Calculated properties

CaB (Cmcm) by r²SCAN → V/N 20.3 Å^3/atom
Bi<sub>2</sub>CdZnO<sub>4</sub>Cl<sub>2</sub> (Pm) by r²SCAN+D4 → modulus of elasticity in shear 21 GPa, E 54 GPa
NbGe<sub>2</sub> (Cccm) by r²SCAN → enthalpy of formation -0.24 eV per atom [measured: NbGe2 (hexagonal, P6222): formation enthalpy -87.1 kJ/mol (298 K, derived from disproportionation temperature and thermodynamic data)]
NaLa<sub>7</sub>Ta<sub>7</sub>IO<sub>32</sub> (P1) by r²SCANh → enthalpy of formation -3.19 eV per atom
CuSc<sub>16</sub>Ti<sub>14</sub>N<sub>28</sub> (P2/m) by r²SCAN → magnetization M 0.00 Bohr magnetons per atom
CdIn<sub>10</sub>SnTe<sub>12</sub>Se<sub>6</sub> (P1) by r²SCAN+rVV10 → bulk modulus K 24 GPa
K2Ra2BaO4 (Cm) by r²SCAN → enthalpy of formation -2.09 eV per atom
AgMgPS<sub>4</sub> (Pna2<sub>1</sub>) by r²SCAN+U, scaled to measurement (remark: relaxed in a mixed state, so perhaps too high) → E<sub>em</sub>(Mn²⁺) from r²SCAN+U 1.47 eV
Sr3SnSe4 (Cmmm) by r²SCAN+rVV10 → density 4.86 g cm⁻³, decomposition energy ΔE<sub>d</sub> (compound minus competing phases) 36 meV atom⁻¹, E<sub>coh</sub> 4.37 eV per atom
SrCaNi<sub>4</sub> (F-43m) by r²SCAN → enthalpy of formation 0.00 eV per atom
TlAgMg<sub>23</sub>Cd<sub>7</sub>O<sub>32</sub> (Cm) by r²SCANh → V/N 12.9 Å^3/atom
Mg<sub>2</sub>CdO<sub>3</sub> (P-3m1) by an optimally tuned hybrid (PBE-based) → tuned fraction of short-range exact exchange 32.8 %, spread of the WF selected for tuning 0.99 Å²
Ag3CdO4 (P-43n) by r²SCAN → modulus of elasticity in shear 17 GPa, E 50 GPa
(111)-oriented FeRh<sub>2</sub>Zn surface (Fm-3m) by r²SCAN → E<sub>vac</sub> − E<sub>F</sub> 4.49 eV
LiAgMg2Pd(PO4)2(SO4) (C2/c), (110) surface, slab: large by r²SCAN+rVV10 → CO adsorption energy with the functional used in this calculation -1.32 eV
(001)-oriented AuAlF<sub>8</sub> surface (P-1), against: GaN by r²SCAN+rVV10 → ionization potential (semilocal DFT) 10.09 eV, E<sub>vac</sub> − E<sub>CBM</sub> (semilocal DFT) 8.15 eV
Sr3AlN3 (P21/c) by r²SCAN+rVV10 → density 4.74 g cm⁻³, decomposition energy ΔE<sub>d</sub> (compound minus competing phases) 93 meV atom⁻¹, E<sub>coh</sub> 4.41 eV per atom
Ga4Sn3O12 (C2/m) by HSE → V/N 11.7 Å^3/atom
GaAlF<sub>6</sub> (Fm-3m) by r²SCAN → enthalpy of formation -3.36 eV per atom
Ti<sub>2</sub>Co<sub>3</sub>Si (P6<sub>3</sub>/mmc) by r²SCAN → V/N 12.1 Å^3/atom
La<sub>3</sub>Bi<sub>5</sub>O<sub>8</sub>I<sub>4</sub>Cl<sub>4</sub> (Pmm2), Pb at the Bi position by the study of a defect (r²SCAN+rVV10, against HSE06's band edges) → mid-gap defect formation energy in the most favourable chemical-potential limit 0.16 eV
(101)-oriented Pt<sub>3</sub>Sn surface (I4/mmm) by r²SCAN → E<sub>surf</sub> 1.35 J/m2
(110)-oriented Ba<sub>2</sub>RhH<sub>6</sub> surface (I4/mmm), a different cut by r²SCAN → E<sub>surf</sub> 0.49 J/m2
Tb4TaAl12 (Im-3m) by r²SCAN → modulus of elasticity in shear 49 GPa, E 122 GPa